Simulation summary

According to r²SCAN, TiSi on Si(001), with segregated Zn has an interface energy of 1.51 J/m².
According to r²SCAN, V3Sn/Ga2AsSb(001) has an interface energy of 0.61 J/m².
According to r²SCAN, Yb3Si5/CdZnTe2(001) has an interface energy of -0.19 J/m².
According to r²SCAN, VSb2/3C-SiC(110) has an interface energy of 1.85 J/m².